{"compound": "rhombohedral ZnMgO2", "space_group": "R-3m", "method": "MACE-MPA-0+D3(BJ) (machine-learned potential)", "volume per atom [Å³/atom]": 9.6}
{"compound": "SnSi2Ge3", "space_group": "P3m1", "system": "Fe substituting for Sn, 1 in 4", "method": "DFT-PBEsol", "electronic density of states near the Fermi level (within about 0.4 eV) [states/eV per atom]": 0.256, "spin polarization around the Fermi energy [%]": -17.25, "net spin magnetisation per cell [μB]": 2.15, "largest local spin magnetic moment μ_spin [μB]": 1.814}
{"compound": "monoclinic NaLiCO3 (lithium sodium carbonate)", "space_group": "C2/m", "method": "PBE+D4", "effective mass of electrons [m_0]": 0.69}
{"compound": "orthorhombic HfTiO4 (hafnium titanate)", "space_group": "P2_12_12", "system": "(010) facet, film 7.6 angstroms in thickness", "method": "DFT-PBEsol", "E_vac − E_VBM [eV]": 6.51}
{"compound": "zincblende indium antimonide (110) surface", "system": "film 9.2 angstroms in thickness", "method": "rev-vdW-DF2", "remark": "doubtful: it includes the strain energy of another functional's geometry", "surface energy γ [J m-2]": 0.47}
{"compound": "rhombohedral GaInSbAs (11-20) surface", "space_group": "R3m", "system": "film 8.8 angstroms in thickness", "method": "RPBE", "computed smallest valence-to-conduction band gap at the same k-point [eV]": 0.763}
{"compound": "trigonal GaIn2S4", "space_group": "P3m1", "system": "V(S)^× (next to 3 In), 28 atoms per supercell, pure elements as reference", "method": "PBE+D3(BJ)", "formation energy E_f [eV]": 0.36}
{"compound": "tetragonal Ta2Te", "space_group": "P4/nmm", "system": "sheet, 2L", "method": "rev-vdW-DF2", "electronic density of states near the Fermi level (within about 0.2 eV) [states/eV per atom]": 0.727}
{"compound": "gamma-lithium metaborate (110) surface", "system": "film 4.5 angstroms in thickness", "method": "HSE06@PBE", "CBM depth below vacuum [eV]": 0.89}
{"compound": "orthorhombic NbTa2Si6 (001) surface", "space_group": "C222", "system": "film 6.6 angstroms in thickness", "method": "DFT-PBE", "electron work function [eV]": 4.19}
{"compound": "Fe2CoNi", "space_group": "P4/mmm", "method": "DFT-PBE", "remark": "doubtful", "unit-cell edge length c [Å]": 5.453}
{"compound": "HfZrSiGeO8", "space_group": "I-4m2", "method": "DFT-PBEsol", "formation energy per atom [eV atom⁻¹]": -2.98}